Computed values

We ran PET-OMAD-S (machine-learned potential) on a Hf1 Mo1 N2(11-20) slab (P-6m2) (3.6 Å thin film) and found that its surface energy σ is 1.49 J/m2.

We ran r²SCAN on the (110) surface of Li2SiO3 (Cmc21) (4.7 Å film) and found that its surface energy σ is 1.10 J/m2.

We ran PET-OMAD-S (machine-learned potential) on a Ga1 In1 Sb2(11-20) slab (P3m1) (9.1 Å thin film) and found that its surface energy σ is 0.39 J/m2.

We ran PBE on an orthorhombic nickel monosilicide(100) slab (Pnma) (5.1 Å thin film) and found that its surface energy σ is 2.10 J/m2.

We ran PBE on a Ge1 O4 Si1(100) slab (Cmmm) (12.3 Å thin film) and found that its surface energy σ is 0.95 J/m2.

We ran r²SCAN on a Pb2 Se1 Te1(11-20) slab (R-3m) (4.4 Å thin film) (remark: doubtful: it includes the strain energy of another functional's geometry) and found that its surface energy σ is 0.22 J/m2.

When the (010) surface of BaSrBi (Imm2) (8.0 Å film) is calculated with PBE, the surface energy σ is 0.44 J/m2.

We ran SevenNet-0 (machine-learned potential) on a Mo1 W1(100) slab (Cmmm) (11.0 Å thin film) and found that its surface energy σ is 4.25 J/m2.

We ran PET-OMAD-S (machine-learned potential) on the (11-20) surface of HfTiN2 (P-6m2) (7.6 Å film) and found that its surface energy σ is 2.64 J/m2.

When an Al1 Sc2(10-10) slab (P6_3/mmc) (16.8 Å thin film) is calculated with MACE-MPA-0 (machine-learned potential), the surface energy σ is 1.41 J/m2.

When a Fe3 Re1(0001) slab (P6_3/mmc) (4.0 Å thin film) is calculated with r²SCAN (remark: doubtful), the surface energy σ is 3.12 J/m2.

When a L12 PtNi3(111) slab (10.6 Å thin film) is calculated with MACE-MPA-0 (machine-learned potential), the surface energy σ is 1.85 J/m2.

We ran PET-MAD-S 1.6 (machine-learned potential) on an As1 Ga3 P2(100) slab (I-4m2) (3.9 Å thin film) and found that its surface energy σ is 0.64 J/m2.

When a Ga2 Li2 S1 Se3(010) slab (Cm) (9.8 Å thin film) is calculated with SevenNet-l3i5 (machine-learned potential), the surface energy σ is 0.18 J/m2.

We ran PBEsol on a silicon(IV) oxide(100) slab (Pna2_1) (10.3 Å thin film) (remark: doubtful: it includes the strain energy of another functional's geometry) and found that its surface energy σ is 2.01 J/m2. Experiment gives SiO2 (amorphous) a mean surface energy of 0.26 J/m² (siloxane (Si-O-Si) surface).

We ran revPBE on a C49 titanium disilicide(001) slab (8.9 Å thin film) (remark: doubtful: it includes the strain energy of another functional's geometry) and found that its surface energy σ is 1.44 J/m2.